Simulation summary

tetragonal La2Au2Al (P4/mbm, No. 127), (101) slab, 10.8 Å film; r2SCAN; vacuum work function: 2.79 eV
monoclinic ZrTaC (C2/m, No. 12), (110) slab, 12.1 Å film; HSE06; vacuum work function: 2.87 eV